Simulation summary

With HSE12s, we obtain for Sb₂Te₃ [R-3m] a calculated band gap of 0.00 eV. Experimentally, Sb2Te3 (phase not stated) has a band gap of 0.3 eV (approximate value, p-type).
Calculations on ordered Pd₅Se₀.₅S₃.₅ [P1] (-1% axial strain in the [010] direction) with PBEsol yield a calculated band gap of 0.00 eV.
With WC, we obtain for AuK₄I₂Cl [P-1] a calculated band gap of 3.14 eV.
Calculations on hafnium tungsten tin sulfide (HfWSnS₆) [R-3] with rev-vdW-DF2 yield a calculated band gap of 0.00 eV.
With GW (G0W0 from HSE06), we obtain for CoAsO₄ [C2/m] a calculated band gap of 4.48 eV.
With SCAN, we obtain for InLaPd₂ intermetallic [R-3m] a calculated band gap of 0.00 eV.
With DD-RSH-CAM, we obtain for AlSBr [P2₁/m] (at the lattice parameters of AlSCl) a calculated band gap of 4.82 eV.
With HSE12s, we obtain for A15 PtNb₃ (under biaxial strain of -3% in the (110) plane, other dimensions fixed) a calculated band gap of 0.00 eV. In experiments on unstrained PtNb3 (A15, Pm-3n), the band gap is 0 eV (a metal, no gap).
Calculations on In₂LaPt intermetallic [Cmcm] with BEEF-vdW yield a calculated band gap of 0.00 eV.
Calculations on Cd₃Sn₃STe₅ [Cm] with HSE06 yield a calculated band gap of 0.00 eV.
Calculations on Zr5TaRu8Ga2 [P2/m] (+1.6% biaxial strain in the (100) plane) with HSE06 yield a calculated band gap of 0.00 eV.
Calculations on ordered Mg₀.₇₅Cd₀.₂₅O [Pmmm] with r²SCAN+rVV10 yield a calculated band gap of 2.49 eV.
With SCAN, we obtain for Rb₂K₂CdBi₂ intermetallic [R-3m] (under biaxial strain of +2% in the (10-10) plane, other dimensions fixed) a calculated band gap of 0.44 eV.
With PBEsol, we obtain for Ti₂Nb₃Co₅ intermetallic [P4/mmm] a calculated band gap of 0.00 eV.
Calculations on In₈Rh₄Ru₂SrBa [P2/m] with HSE06 yield a calculated band gap of 0.00 eV.
With HSE06@PBE, we obtain for GeSi₁₃ [Cm] a calculated band gap of 1.11 eV.